Computed values

Calculations on layered LiNbO2 (-1% biaxial strain in the (10-10) plane) with PET-OMat-S+D3(BJ) (machine-learned potential) yield a strain energy per atom of 2.297 meV per atom and an average in-plane normal stress (+ tensile, − compressive) of -3.862 GPa. With optB88-vdW, we obtain for wurtzite ZnS (-1.6% uniaxial strain along [11-20]) a strain energy per atom of 1.523 meV per atom and a uniaxial normal stress (compression negative) of -1.373 GPa. With GGA-PBEsol, we obtain for ZrGe2O6 in P-31m (+6.75% shear strain between [11-20] and [0001]) a strain energy per atom of 21.91 meV per atom and a shear stress of 9.958 GPa. With PET-OMat-S+D3(BJ) (machine-learned potential), we obtain for Sb2Se2Te in R-3m (-3% uniaxial strain along [11-20], other dimensions held) a strain energy per atom of 6.132 meV per atom and a uniaxial normal stress (compression negative) of -2.319 GPa. With r²SCAN, we obtain for Cs3Au3P2 in R-3m (+2.25% uniaxial strain along [11-20]) a strain energy per atom of 0.768 meV per atom and a uniaxial normal stress (compression negative) of 0.333 GPa. With GGA-PBEsol, we obtain for monoclinic ZrO2 in P21/c (-3.6% uniaxial strain along [010]) a strain energy per atom of 10.25 meV per atom and a uniaxial normal stress (compression negative) of -7.603 GPa. With LDA, we obtain for PdTl2F6 in Fm-3m (-2.25% uniaxial strain along [110], other dimensions held) a strain energy per atom of 1.909 meV per atom and a uniaxial normal stress (compression negative) of -1.149 GPa. With GGA-PBEsol, we obtain for In2Ga3NAs4 in R3m (+3% biaxial strain in the (0001) plane, other dimensions held) a strain energy per atom of 19.37 meV per atom and an average in-plane normal stress (+ tensile, − compressive) of 4.345 GPa. With LDA, we obtain for ScNiAs in F-43m (-1% biaxial strain in the (001) plane) a strain energy per atom of 2.746 meV per atom and an average in-plane normal stress (+ tensile, − compressive) of -2.753 GPa. Calculations on chalcopyrite ZnGeSb2 in I-42d (+3% biaxial strain in the (001) plane) with GGA-PBEsol yield a strain energy per atom of 11.62 meV per atom and an average in-plane normal stress (+ tensile, − compressive) of 2.123 GPa. With PET-OMat-S (machine-learned potential), we obtain for CaAgRhH6 in F-43m (+1.5% uniaxial strain along [001], other dimensions held) a strain energy per atom of 0.558 meV per atom and a uniaxial normal stress (compression negative) of 1.253 GPa. Calculations on TiGeO4 in I-4m2 (-2% biaxial strain in the (001) plane) with PET-OMAD-S (machine-learned potential) yield a strain energy per atom of 8.228 meV per atom and an average in-plane normal stress (+ tensile, − compressive) of -6.051 GPa.